Relaxed structures from a DFT study of the etch step (*N)3SiF + HF(g) → (*N)2SiF2 + *NH (HF breaking the Si-N back bond) on amorphous Si3N4 with 4.3 NH2 and 4.3 NH per nm²

They can include metastable forms, forms that only their symmetry keeps from distorting, and reference structures, such as a clean host or a free molecule. Many lattices were held, and may come from another functional. Learned potentials proposed many of the starting structures, and made any amorphous part.

A slab (2 F, 27 H, 45 N and 31 Si atoms), relaxed in r2SCAN+rVV10 with the first 39 atoms held:
105
Lattice="10.7284 0 0 0.5929 10.8538 0 0 0 22.5" pbc="T T F"
H 2.188 4.547 6
H 5.754 2.33 6.18
H 10.494 4.261 6.169
H 3.997 7.335 6.398
H 6.981 8.052 6.418
H 3.483 2.948 6.589
H 6.258 10.457 6.727
H 5.228 4.859 6.786
Si 1.007 4.577 6.898
H 1.956 8.568 7.009
H 10.335 1.802 7.179
N 3.734 6.919 7.282
Si 5.192 1.868 7.478
N 3.711 2.662 7.536
N 8.811 6.255 7.483
H 2.967 10.382 7.474
N 5.474 0.144 7.553
H 8.732 0.884 7.606
H 11.187 8.916 7.608
N 0.959 6.191 7.706
Si 7.428 7.49 7.714
N 8.138 0.096 7.828
Si 4.791 5.75 7.882
Si 2.231 7.385 7.867
N 10.335 8.554 8.019
N 1.193 3.546 8.275
Si 10.277 6.88 8.401
N 3.258 10.443 8.433
Si 10.619 2.415 8.501
N 6.178 6.616 8.522
Si 6.697 0.455 8.707
N 6.376 2.136 8.839
Si 2.889 3.427 8.774
Si 9.291 9.658 8.783
Si 8.696 4.95 8.914
N 7.897 8.588 8.904
N 9.094 3.269 8.985
N 3.942 4.813 9.137
N 2.371 7.853 9.543
Si 2.263 0.794 9.617
N 0.542 1.137 9.558
Si 3.486 9.263 9.629
Si 7.499 3.028 9.844
N 9.8 5.961 9.788
N 7.271 4.74 9.885
N 3.076 2.263 10
N 4.978 8.627 9.998
Si 6.637 8.919 10.037
Si 6.424 6.199 10.218
N 7.099 10.532 10.341
N 9.643 10.526 10.309
Si 3.925 5.097 10.821
N 3.426 10.558 10.811
Si 10.526 0.259 10.888
Si 1.953 7.076 11.097
N 7.029 7.594 11.097
N 5.009 6.287 11.246
N 2.294 5.348 11.26
N 7.795 2.461 11.463
Si 10.011 5.755 11.452
Si 8.423 10.345 11.506
Si 3.662 2.45 11.621
N 4.629 3.799 11.609
Si 4.699 7.946 11.616
N 0.966 9.67 11.596
N 11.104 7.046 11.767
N 10.512 4.132 11.87
N 4.739 1.27 12.245
N 3.028 7.983 12.152
N 10.492 1.349 12.259
Si 9.433 2.76 12.322
Si 1.451 4.257 12.344
Si 4.377 10.707 12.269
Si 10.63 8.576 12.421
N 8.958 8.871 12.355
H 5.123 4.005 12.478
N 8.666 6.001 12.482
Si 7.917 7.519 12.537
Si 6.459 1.781 12.558
N 2.214 2.709 12.571
N 5.248 9.275 12.598
Si 2.13 9.363 12.844
N 7.385 0.387 12.896
Si 1.278 1.389 13.19
N 2.925 10.839 13.312
H 8.853 5.609 13.402
H 5.775 9.108 13.452
H 7.895 10.683 13.735
N 6.204 2.904 13.825
H 2.1 5.889 13.914
N 0.847 8.813 13.868
N 9.054 3.042 13.976
N 1.552 5.031 13.959
N 7.076 7.671 14.046
H 7.064 3.271 14.228
H 6.541 6.86 14.338
H 9.532 3.803 14.448
H 5.5 2.672 14.511
H 0.316 5.404 14.548
H 9.068 2.218 14.563
H 2.001 4.413 14.63
H 0.896 8.165 14.642
F 0.867 1.787 14.684
H 7.686 7.932 14.813
F 10.123 5.653 14.984
